Calculated properties

Compound	Space group	Functional	Remark	ΔH<sub>f</sub> [eV/atom]
barium aluminum niobate	Fm-3m	r2SCAN meta-GGA	-	-3.28
ScNiCoIn	F-43m	DFT-LDA	doubtful	-0.41